Simulation summary

## gas-phase reaction InMeF2 → InMeF + F
PBE0-D3(BJ) results
In-F distance to the leaving ligand in the reactant: 1.944 Å
total Wiberg-Mayer bond order to the leaving ligand: 0.63
relaxed force constant of the bond that breaks: 327 N/m
Bader charge on the leaving ligand in the reactant: -0.73 e
electronic dissociation energy to unrelaxed fragments: 468 kJ/mol